TmAsS (#62) | r2SCAN (remark: 4f moments left out) | magnetic moment per atom 0.00 μ_B/atom
LaNbO₄ (#4) | r2SCAN | magnetic moment per atom 0.00 μ_B/atom
HgZn₃BeSe₅ (#1) | r²SCAN+rVV10 | magnetic moment per atom 0.00 μ_B/atom
Tl₂CaSe₂ (#166) | r²SCAN+rVV10 | magnetic moment per atom 0.00 μ_B/atom
CsLa2ZnTe4I (I4/mcm) | r2SCAN | magnetic moment per atom 0.00 μ_B/atom
MgMo₂C₃ (#194) | PBEsol | magnetic moment per atom 0.00 μ_B/atom
Hf2GaSb (P21) | r²SCAN+rVV10 | magnetic moment per atom 0.00 μ_B/atom
Ho₄CSe₃ (#65) | r2SCAN (remark: 4f moments left out) | magnetic moment per atom 0.00 μ_B/atom
ordered HgAs₁.₅P₀.₅ (#19) | r2SCAN | magnetic moment per atom 0.00 μ_B/atom
ZrTa₂B₆ (#191) | r2SCAN | magnetic moment per atom 0.00 μ_B/atom
SrBe₁₅O₁₆ (#143) | r2SCAN | magnetic moment per atom 0.00 μ_B/atom
Er₄HfAs₂Se₂S (#71) | r²SCAN+rVV10 (remark: 4f moments left out) | magnetic moment per atom 0.00 μ_B/atom
NdZr₃F₁₅ (#160) | r2SCAN (remark: 4f moments left out) | magnetic moment per atom 0.00 μ_B/atom
LiAlSi (#65) | r2SCAN | magnetic moment per atom 0.00 μ_B/atom
Zr2Mo2GeC3 (P63/mmc) | r2SCAN | magnetic moment per atom 0.00 μ_B/atom
Rh₂Si (#189) | r2SCAN | magnetic moment per atom 0.00 μ_B/atom
CuHgCdZnAlTe₅ (#1) | r²SCAN+rVV10 | magnetic moment per atom 0.00 μ_B/atom
ZrO(SeO₃) (#62) | r²SCAN+D4 | magnetic moment per atom 0.00 μ_B/atom
PtAuInBi (#11) | r2SCAN | magnetic moment per atom 0.00 μ_B/atom
PtO₂ (#64) | rev-vdW-DF2 | magnetic moment per atom 0.00 μ_B/atom
RuGaAl (#129) | r2SCAN | magnetic moment per atom 0.00 μ_B/atom
orthorhombic SrPbO₃ | HSE06 | magnetic moment per atom 0.00 μ_B/atom
LiTl₂CrF₆ (#164) | r2SCAN (remark: the magnetic order is undecided) | magnetic moment per atom 0.30 μ_B/atom
Ca3LaY2Se2S3I2 (R3m) | r²SCAN+rVV10 | magnetic moment per atom 0.00 μ_B/atom